DFT results

[LDA] InAlPSb (R3m), +2% biaxial strain in the (0001) plane: lowest zone-center optical phonon frequency (negative if imaginary) = 52.47 cm⁻¹
[SevenNet-0 (machine-learned potential)] HfSiC2 (No. 156): K0 = 194 GPa
[PBEsol] Al2CuNi (No. 123): V/N = 12.3 A^3/atom
[PBEsol] HfSrO2 (No. 160): V/N = 18.2 A^3/atom
[PBEsol] SnSe, sheet, on the lattice of GeSe: nearest-neighbor distance averaged over all atoms = 2.722 Å, distance between the outermost atomic planes = 3.402 Å, mean distance between the tin site and the 3 closest atoms = 2.848 Å
[PBEsol] K3Rb2Cl5 (No. 12) (remark: doubtful): hole conductivity effective mass (directional harmonic mean) = 1.350 m₀
[SevenNet-0 (machine-learned potential)] NbMoRh6 (P-6m2): elastic tensor component C44 = 49.91 GPa, Poisson's ratio (Voigt–Reuss–Hill average) = 0.393, longitudinal sound velocity vl (polycrystalline) = 5.300 km/s, shear sound speed (polycrystalline) = 2.225 km/s, ΘD (elastic) = 305.6 K
[PBE] Bi2MnY (No. 139), +4.5% biaxial strain in the (100) plane, other dimensions held: computed band gap = 0.00 eV
[HSE06@PBE] wurtzite GaN (P63mc), -2% uniaxial strain along [0001]: computed lowest direct bandgap = 3.263 eV; vs measured: unstrained GaN (2H, P63mc): band gap 3.4 eV
[HSE03] Hf2SrBaO6 (No. 44), at 20 GPa: computed lowest direct bandgap = 5.451 eV
[PET-OMat-S (machine-learned potential)] CdAl (R-3m): V/N = 20.0 A^3/atom
[PBEsol] 4H-ZnS (P63mc), +1.6% biaxial strain in the (0001) plane: lattice parameter a = 3.847 Å, unit-cell parameter c = 12.27 Å, density ρ = 4.115 g/cm3, nearest-neighbor distance averaged over all atoms = 2.328 Å, shortest Zn nearest-neighbour distance = 2.325 Å, maximum first-shell bond length around zinc = 2.342 Å; vs measured: unstrained ZnS (4H, P63mc): a = 3.814, c = 12.46 Å; unstrained ZnS (α, P63mc): density 3.98 g/cm³ (300 K)
[PBE] HfPdNi2Ge2 (P4mm), +3.6% shear strain between [100] and [001]: density of states N(E) averaged over approximately EF ± 0.2 eV = 0.978 states/eV per atom
[PBE] AlScN2 (No. 156) (remark: without LO-TO splitting): ω_max(Γ) = 654 cm⁻¹
[LDA] copper indium oxide (No. 99): density of states N(E) averaged over approximately EF ± 0.2 eV = 0.299 states/eV per atom, Fermi-surface average of vF = 5.588 10⁵ m/s
[PBE] Li2ClF (No. 123), +3% uniaxial strain along [100], other dimensions held (remark: without LO-TO splitting): ω_max(Γ) = 474 cm⁻¹
[PBE] Al2Ga (No. 164): lowest zone-center optical phonon frequency (negative if imaginary) = 63.12 cm⁻¹
[PBEsol] scandium orthotantalate (No. 115), on the lattice of YTaO4: hole conductivity effective mass (directional harmonic mean) = 1.528 m₀
[HSE06@PBE] Cd2SeSO8 (No. 38), -1.6% biaxial strain in the (001) plane: computed band gap = 3.92 eV
[PBE] InGaO3 (Cm), +1.5% shear strain between [010] and [100]: strain energy per atom = 0.257 meV atom⁻¹, shear stress σs = 0.480 GPa
[r²SCAN] cubic perovskite CsCdF3 (Pm-3m), +2% biaxial strain in the (001) plane, other dimensions held (remark: without LO-TO splitting): ω_max(Γ) = 379 cm⁻¹
[PBE+U] CrEuBC (No. 59): maximum local spin moment = 6.700 μB
[PBEsol] Ni2FeMn (No. 47), -2.4% biaxial strain in the (001) plane: net magnetization = 0.00 Bohr magnetons per atom
[rev-vdW-DF2] InSbSeTe2 (No. 8) (remark: doubtful: it includes the strain energy of another functional's geometry): formation energy from the elements = -0.22 eV/atom
[PBE] NbTiLaLiO6 (No. 216): density of states N(E) averaged over approximately EF ± 0.2 eV = 0.211 states/eV per atom
[PBE] Hf3Si3N8 (No. 6) (remark: doubtful): hole conductivity effective mass (directional harmonic mean) = 1.541 m₀
[PBE] Sn2CuAgNi4 (No. 123) (remark: doubtful: it includes the strain energy of another functional's geometry): formation energy from the elements = -0.07 eV/atom
[PBEsol] SnSi3O8 (No. 5): lattice parameter a = 7.217 Å, lattice constant b = 7.179 Å, unit-cell parameter c = 7.237 Å, density ρ = 2.931 g/cm3, nearest-neighbor distance averaged over all atoms = 1.651 Å, β angle of the conventional unit cell = 90.40 deg
[PBEsol] Pb3S2Se (I4/mmm): computed band gap = 0.16 eV
[PBE] SrCaRu2O6 (I-42m), +1.2% biaxial strain in the (001) plane: net magnetization = 0.37 Bohr magnetons per atom
[PBE] Ni9Mo3Ho (No. 44): V/N = 13.0 A^3/atom
[PBEsol] FeSrCO2 (No. 123), +1.5% uniaxial strain along [001]: net magnetization = 0.35 Bohr magnetons per atom